Computed values

Task: estimate the LDA result for the (100) surface of KNa₂AsO₄ (I4̄2m) (11.5-Å-thick slab) (remark: doubtful: it includes the strain energy of another functional's geometry).
Answer: surface energy 0.7 J m-2

Task: estimate the PBEsol result for the (100) surface of Ga₂Al₃PAs₄ (I4̄m2) (6.0-Å-thick slab).
Answer: avg. NN distance r_NN 2.418 Å, slab thickness between the outermost nuclei 4.511 Å and shortest interatomic distance 2.349 Å

Task: estimate the PBEsol result for LaAuGe (P6₃mc) (remark: doubtful).
Answer: DOS near E_F (about ±0.2 eV) 0.185 states/eV per atom

Task: estimate the LDA result for Li₄Zn₄As₃P (P4̄3m).
Answer: longitudinal sound speed in the polycrystalline material 5.496 km s⁻¹, polycrystalline transverse sound velocity 3.276 km s⁻¹ and θ_D^el 428.8 K

Q: What does PBE give for TaW (Cmmm)?
A: The mean atomic volume is 17 Å3/atom.

Task: estimate the LDA result for the (11-20) surface of GaAlAsBi (R3m) (12.6 Å film).
Answer: valence band maximum below the vacuum level 4.6 eV

Q: What does MS2 give for ordered Al₀.₅Ga₀.₅As (Cm)?
A: The mean atomic volume is 23 Å3/atom.

Task: estimate the r²SCAN result for Ag substituting for Mg (site 2 of 2) in Mg3Zn2S5 (I4/mmm) (16.7% Ag).
Answer: calculated electronic gap between occupied and empty levels 0.000 eV

Task: estimate the PBE result for the (110) surface of CaF2-type nickel disilicide (11.5-Å-thick slab).
Answer: DOS near E_F (about ±0.2 eV) 0.252 states/eV per atom

Q: What does SCAN give for a Vac_S× center in PbCdSSe (R3m) (28-atom host supercell, chemical potentials taken from the elemental phases) (remark: doubtful: it includes the strain energy of another functional's geometry)?
A: The E_f is 2.7 eV.

Task: estimate the MACE-MPA-0 (machine-learned potential) result for Mg2CdCu3O6 (Cm).
Answer: θ_D^el 316.1 K

Q: What does PBEsol give for AlB2 (P6/mmm)?
A: The mean atomic volume is 8 Å3/atom.

Q: What does PBEsol give for W substituting for Li in hcp Li (P63/mmc) (1 in 48)?
A: The substitution energy is 4.4 eV.

Task: estimate the MACE-MPA-0 (machine-learned potential) result for ordered GeTe₀.₇₅S₀.₂₅ (Pm3̄m).
Answer: formation enthalpy -0.1 eV/atom

Q: What does optB88-vdW give for NbWS₂Se₂ (P3m1)?
A: The DOS near E_F (about ±0.4 eV) is 0.390 states/eV per atom.

Q: What does PBE give for the (100) surface of LaBiAl₂O₆ (I4̄2m) (10.7-Å-thick slab)?
A: The calculated smallest direct gap is 2.667 eV.

Q: What does r²SCAN give for a 2D form of aluminum chloride?
A: The valence band maximum below the vacuum level is 8.3 eV.

Task: estimate the PBEsol result for the (110) surface of CsCl-type LaHg (Pm-3m) (5.5 Å film).
Answer: DOS near E_F (about ±0.2 eV) 1.446 states/eV per atom

Task: estimate the WC result for InAl₂AsSb₂ (P3m1) (remark: doubtful: it includes the strain energy of another functional's geometry).
Answer: formation enthalpy -0.1 eV/atom

Q: What does LDA give for Nb₆AlSn (Pm3̄) (remark: doubtful: the cell and its end members may not have kept one structure)?
A: The ΔH_mix relative to Nb₃Al (Pm3̄n) and Nb₃Sn (Pm3̄n) is 2.042 meV atom⁻¹.

Task: estimate the PET-MAD-S 1.6 (machine-learned potential) result for Sn₂GeSi₃N₈ (R3m).
Answer: C44 145.7 GPa, ν (Hill average) 0.229, hardness (Vickers, empirical estimate) 23.74 GPa, longitudinal sound speed in the polycrystalline material 8.667 km s⁻¹, polycrystalline transverse sound velocity 5.141 km s⁻¹ and θ_D^el 784.3 K

Q: What does r²SCAN give for a Vac_Pd× center in δ-Pd₂Al₃ (periodic cell with 30 atoms)?
A: The average outward displacement of the defect's nearest neighbors is -0.030 Å and the maximum host-atom displacement Δr_max is 0.081 Å.

Q: What does PBEsol give for a neutral N vacancy (next to 6 Sc) in Sc3AlN4 (R-3m) (32-atom cell, from the pure elements)?
A: The E_f is 3.9 eV.

Task: estimate the MACE-MPA-0 (machine-learned potential) result for Al₃PAs₂ (Imm2).
Answer: bulk modulus 89 GPa